DFT results

Compound & Space group & Method & Formation energy from the elements [eV per atom] \\
\hline
BiBr$_{3}$La$_{2}$O$_{3}$ & P2$_{1}$/m & r²SCAN+D4 & -2.7 \\
rhombohedral samarium oxide fluoride & - & r²SCAN & -4.2 \\
platinum osmium oxide (PtOsO$_{4}$) & Cmmm & PBEsol & -0.8 \\
AgAsI$_{6}$Na$_{2}$ & R$\bar{3}$ & r²SCAN & -0.7 \\